Q: What does LDA give for Sr5SnS6 in C2/m?
A: The calculated energy band gap is 2.14 eV.

Q: What does HSE06 give for LaAuAs in P63/mmc?
A: The calculated energy band gap is 0.00 eV.

Q: What does HSE06 give for MgZr2Au3 in P4/mmm?
A: The calculated energy band gap is 0.00 eV.

Q: What does HISS+SOC give for the (010) surface plane of ordered Mg0.5Cd0.5S in Pmc2_1 (thickness t = 14.1 Å)?
A: The calculated energy band gap is 3.78 eV.

Task: estimate the HISS result for the (100) surface plane of ZrTaSi in P4/nmm (thickness t = 7.6 Å).
Answer: calculated energy band gap 0.00 eV

Task: estimate the HSE06 result for the (100) surface plane of LaCuZnGa2 in I-4m2 (thickness t = 4.3 Å).
Answer: calculated energy band gap 0.00 eV

Task: estimate the PBEsol result for NbWPd2Si2 in P21/m.
Answer: calculated energy band gap 0.00 eV

Q: What does HSE06 give for ZrNb2VN4 in Imm2?
A: The calculated energy band gap is 0.00 eV.

Q: What does HISS give for the (010) surface plane of MnFe2Ga in Immm (thickness t = 8.0 Å)?
A: The calculated energy band gap is 0.00 eV.

Q: What does PBEsol give for a (010) film of Ca2PbSnO6 (about 12 Å thick (on the ordered crystal's own axes), with Se for the outermost O)?
A: The calculated energy band gap is 0.80 eV.

Q: What does r2SCAN give for the (100) surface plane of CrB-type tantalum monoboride (thickness t = 9.8 Å)?
A: The calculated energy band gap is 0.00 eV.
Measurements on bulk TaB (Cmcm) find a band gap of 0 eV (a metal, no gap).

Q: What does r2SCAN+D3(BJ) give for a 2D sheet of Sn2PtS6 in C2/m (2-layer stack)?
A: The calculated energy band gap is 1.72 eV.

Task: estimate the HSE06 result for the (110) surface plane of Fe3Co2Ni in P4mm (thickness t = 5.2 Å).
Answer: calculated energy band gap 0.00 eV

Task: estimate the r2SCAN+rVV10 result for the (11-20) surface plane of In4AlN3P2 in R3m (thickness t = 5.5 Å).
Answer: calculated energy band gap 0.62 eV

Q: What does r2SCAN+rVV10 give for Ni5Si in Pmmn?
A: The calculated energy band gap is 0.00 eV.

Q: What does r2SCAN+SOC give for VSiSb in P4/nmm?
A: The calculated energy band gap is 0.00 eV.

Q: What does HSE06 give for the (100) surface plane of magnesium sesquicarbide in Pnnm (thickness t = 7.9 Å)?
A: The calculated energy band gap is 1.40 eV.

Task: estimate the r2SCAN result for the (001) surface plane of NiAu in P4/nmm (thickness t = 13.9 Å).
Answer: calculated energy band gap 0.00 eV

Q: What does HSE06 give for the (100) surface plane of FeRh2Co in I-4m2 (thickness t = 3.6 Å)?
A: The calculated energy band gap is 0.00 eV.

Q: What does rMGGAC give for GaAlSe3 in Cmc2_1?
A: The calculated energy band gap is 2.11 eV.

Task: estimate the HSE06 result for the (0001) surface plane of V2WMo2 in R-3m (thickness t = 17.7 Å).
Answer: calculated energy band gap 0.00 eV

Q: What does HISS give for InAuAs2 in C2/m?
A: The calculated energy band gap is 0.00 eV.

Task: estimate the sX-LDA result for cesium hexachlorotantalate in C2/m.
Answer: calculated energy band gap 3.54 eV

Q: What does HSE06 give for the (001) surface of Sc6Ag5Sn in Immm (7.2 Å film)?
A: The calculated energy band gap is 0.00 eV.